{"compound": "the reaction Ta(CH3O)5(NH)* → Ta(CH3O)5* + NH* on N-terminated ε-TaN(10-11)", "method": "rev-vdW-DF2", "remark": "a much lower path may exist", "Ta-N distance in the transition state (breaking bond) [Å]": 2.83, "magnitude of the transition state's imaginary frequency (rigid slab) [cm-1]": 262, "net Bader charge on the adsorbate in the transition state [e]": -1.21, "zero-point correction to the forward barrier [eV]": -0.11}